Simulation summary

Q: What does HSE06 hybrid DFT give for GdO2 (Fm-3m)?
A: The total magnetic moment per atom is 2.00 Bohr magnetons per atom.

Q: What does DFT (PBEsol) give for CaMnRuSi2 (I-4m2) (spins 120° spiral)?
A: The total magnetic moment per atom is 0.00 Bohr magnetons per atom.

Task: estimate the r2SCAN meta-GGA result for K2MnS2 (Ibam) (+1.5% uniaxial strain along [100], other dimensions held).
Answer: total magnetic moment per atom 1.00 Bohr magnetons per atom

Q: What does PBEsol+SOC give for TaRuCoGa (F-43m) (-2% biaxial strain in the (111) plane)?
A: The total magnetic moment per atom is 0.23 Bohr magnetons per atom.

Q: What does optB88-vdW give for Na2MnSiSe4 (P-4) (+1% biaxial strain in the (100) plane)?
A: The total magnetic moment per atom is 0.00 Bohr magnetons per atom.

Task: estimate the DFT-LDA result for C12H11Cl3CoN6 (P-1) (at 0.5 GPa).
Answer: total magnetic moment per atom 0.09 Bohr magnetons per atom

Q: What does r2SCAN meta-GGA give for SrFeBi2O6 (R3) (+2% uniaxial strain along [0001])?
A: The total magnetic moment per atom is 0.40 Bohr magnetons per atom.

Q: What does DFT (PBEsol) give for Hf2Co6B (Fm-3m) (-1.5% biaxial strain in the (001) plane)?
A: The total magnetic moment per atom is 0.18 Bohr magnetons per atom.